{"formula": "MgPd4In3", "sg": "I4/mmm, No. 139", "case": "substitutional cadmium impurity at the magnesium site, 1/4 substitution", "xc": "DFT (r2SCAN)", "density of electronic states g(E) within roughly 0.4 eV on either side of the Fermi level [states/eV per atom]": 0.326}
{"formula": "W3GeSi5", "sg": "Fmm2, No. 42", "xc": "DFT (r2SCAN)", "ΔH_f [eV atom⁻¹]": -0.22}
{"formula": "BaAgSbSe3", "sg": "P21/m, No. 11", "xc": "MS1", "remark": "doubtful", "m_h* (harmonic average over directions) [m_e]": 0.977}
{"formula": "lead dioxide", "sg": "Pnnm, No. 58", "case": "(100) facet, d_slab = 12.5 Å", "experiment": "bulk PbO2 (β, P42/mnm): optical gap 1.7 eV", "xc": "HSEsol+SOC", "calculated band gap [eV]": 0.87}
{"formula": "Ti5Mn4Fe", "sg": "P4/mmm, No. 123", "xc": "PET-OMat-S (machine-learned potential)", "ΔH_f [eV atom⁻¹]": -0.32}
{"formula": "Zn3BiI3", "sg": "Pm", "xc": "SevenNet-0 (machine-learned potential)", "θ_D^el [K]": 112.5}
{"formula": "Mo3S5Te", "case": "sheet", "xc": "HSEsol", "remark": "doubtful", "electron affinity [eV]": 3.57}
{"formula": "Ga2MnWO8", "sg": "Cmmm", "case": "neutral H interstitial, 24-atom cell", "xc": "N12", "net spin magnetization integrated over the cell [Bohr magnetons]": 5, "highest spin magnetic moment among all atomic sites [Bohr magnetons]": 2.572}